Calculated properties

At the DFT (PBE) level, Cs₂CuVS₄ (space group Fddd, No. 70) (nonmagnetic calculation) shows a volumetric mass density of 3.43 g/cc and an E_coh per atom of 3.90 eV atom⁻¹.
According to r²SCAN+U, NaHg2TiF6 (space group P-1) has a volumetric mass density of 5.52 g/cc and a ΔE vs. competing phases of 14 meV atom⁻¹.
According to r²SCAN+rVV10, hexagonal NiSe (space group P63/mmc) has a volumetric mass density of 7.19 g/cc, a ΔE vs. competing phases of -17 meV atom⁻¹ and an E_coh per atom of 4.17 eV atom⁻¹. Experimentally, it has a density of 7.2 g/cm³ (hexagonal, 298 K). Experimentally, NiSe (phase not stated) has a cohesive energy of 728 kJ/mol, or 3.77 eV per atom (heats of formation).
At the r²SCAN+rVV10 level, RbSb (space group Cmmm) (no spin) shows a volumetric mass density of 4.33 g/cc, an E_coh per atom of 2.24 eV atom⁻¹ and a total density of states (TDOS) at EF of 0.594 per eV per atom. In the lab, RbSb (P212121) shows a density of 4.08 g/cm³ (X-ray).
According to r2SCAN meta-GGA, SrNb3O6 (space group P6322) has a volumetric mass density of 5.44 g/cc, a ΔE vs. competing phases of 16 meV atom⁻¹, an E_coh per atom of 6.68 eV atom⁻¹ and a total density of states (TDOS) at EF of 0.21 per eV per atom.
At the r²SCAN+rVV10 level, potassium hexachloroniobate(IV) (space group P4/mnc, No. 128) shows a volumetric mass density of 2.69 g/cc, a ΔE vs. competing phases of -40 meV atom⁻¹ and an E_coh per atom of 3.80 eV atom⁻¹.
According to r²SCAN+rVV10, RuP4 (space group C2221) has a volumetric mass density of 4.84 g/cc, a ΔE vs. competing phases of 35 meV atom⁻¹ and an E_coh per atom of 4.68 eV atom⁻¹. Measurements on RuP4 (r (CdP4 type), P21/c) find a density of 4.86 g/cm³ (298 K, X-ray density).
At the r²SCAN+rVV10 level, K₂AgCuO₄ (space group Cmmm, No. 65) shows a volumetric mass density of 4.50 g/cc, a ΔE vs. competing phases of 7 meV atom⁻¹ and an E_coh per atom of 3.56 eV atom⁻¹.
At the DFT (PBE) level, Sc6FeSb (space group P21/m) shows a volumetric mass density of 4.08 g/cc, a ΔE vs. competing phases of 23 meV atom⁻¹, an E_coh per atom of 4.37 eV atom⁻¹ and a total density of states (TDOS) at EF of 0.89 per eV per atom.
At the r2SCAN meta-GGA level, LuFeNi₂B₂ (space group Cmmm, No. 65) shows a volumetric mass density of 9.63 g/cc, a ΔE vs. competing phases of 67 meV atom⁻¹, an E_coh per atom of 5.55 eV atom⁻¹ and a total density of states (TDOS) at EF of 0.33 per eV per atom.
At the r2SCAN meta-GGA level, Cs₄Al₃F₁₃ (space group P4/mmm, No. 123) shows a volumetric mass density of 4.48 g/cc, a ΔE vs. competing phases of 39 meV atom⁻¹ and an E_coh per atom of 4.80 eV atom⁻¹.
According to r²SCAN+D4, As4O2S3 (space group P21/m) has a volumetric mass density of 3.58 g/cc and a ΔE vs. competing phases of 47 meV atom⁻¹.